orthorhombic Zr2Ni2In (Cmmm, no. 65) / r2SCAN / ΔE_f: -0.5 eV per atom
monoclinic NpTaO5 (C2/c, no. 15) / r2SCAN+U / ΔE_f: -3.2 eV per atom
La3Ir2PtSn3 (P-62m) / r2SCAN / ΔE_f: -1.0 eV per atom
monoclinic Rb6Au2Br3Cl (C2/m, no. 12) / r2SCAN+rVV10 / ΔE_f: -1.4 eV per atom
Cu3BrCl3 (P63/m) / r2SCAN+U+rVV10 / ΔE_f: -0.6 eV per atom
monoclinic RbSrZnBr5 (C2/c, no. 15) / r2SCAN+rVV10 / ΔE_f: -1.8 eV per atom
orthorhombic ordered Zr1.5Ti0.5Ga (Cmmm, no. 65) / r2SCAN / ΔE_f: -0.4 eV per atom
tetragonal Y5Cu2Te (I4/mcm, no. 140) / r2SCAN / ΔE_f: -0.5 eV per atom
inverse spinel copper(II) gallate (P4122, no. 91) / r2SCAN / ΔE_f: -1.7 eV per atom; vs observed: CuGa2O4 (Fd-3m): formation enthalpy = -1228 kJ/mol (298 K)
Rb2Cu2CdCl6 (C2/m) / r2SCAN+rVV10 / ΔE_f: -1.4 eV per atom
tetragonal La2RuAuC (P4/mmm, no. 123) / r2SCAN / ΔE_f: -0.5 eV per atom
monoclinic CaMn3O5 (P21/m, no. 11) / r2SCAN+U / ΔE_f: -2.3 eV per atom
orthorhombic SrCrSn2F8 (Pmmm, no. 47) / r2SCAN+U / ΔE_f: -2.8 eV per atom
NaTi3F10 (Fdd2) / r2SCAN+U / ΔE_f: -3.6 eV per atom
Y3Zn3In2 (Cmcm) / r2SCAN / ΔE_f: -0.5 eV per atom
cubic HfVIrAl (F-43m, no. 216) / r2SCAN / ΔE_f: -0.8 eV per atom
V2Mn12P7 (P-6) / r2SCAN / ΔE_f: -0.5 eV per atom
Tl4PbI6 (Pbam) / r2SCAN+rVV10 / ΔE_f: -0.7 eV per atom
monoclinic BaRhSb (P21/c, no. 14) / r2SCAN+rVV10 / ΔE_f: -0.9 eV per atom
cubic Ca3SbN (Pm-3m, no. 221) / r2SCAN / ΔE_f: -1.3 eV per atom
orthorhombic Ti4V3Co5 (Amm2, no. 38) / r2SCAN / ΔE_f: -0.2 eV per atom
orthorhombic K2TiPoS2 (Cmcm, no. 63) / r2SCAN+rVV10 / ΔE_f: -1.4 eV per atom
triclinic C14H10CuI2O5 (P-1, no. 2) / r2SCAN+rVV10 / ΔE_f: -0.3 eV per atom
hexagonal Y10PdAl3 (P63/mmc, no. 194) / r2SCAN / ΔE_f: -0.3 eV per atom